Computed values

Q: What does r2SCAN give for LaPt2GeSb (P4/nmm)?
A: The density of states within about 0.2 eV of the Fermi level is 0.353 states/eV per atom.

Q: What does HSE06 give for NdCuCoP2 (I-4m2)?
A: The density of states within about 0.2 eV of the Fermi level is 0.229 states/eV per atom, the spin polarisation near the Fermi level is -0.66 % and the largest spin moment on one atom is 2.850 μB.